DFT results

Compound & Space group & Case & Functional & Remark & e²qQ/h for ¹⁷O [MHz] \\
\hline
monoclinic zirconia & P2₁/c & vacancy-Ti pair (Vac_O–Ti_Zr), charge +1, spin 1/2, on the O site with 3 Zr at a mean 2.09 Å, about C1 symmetry, nucleus: O with 2 Zr at 2.00 to 2.12 Å and 1 Ti at 2.11 Å, 2.11 Å from the atom with the most spin & DD-PBE0 on HSE06 geometries & the sign means little, as η is near 1 & 1.77 \\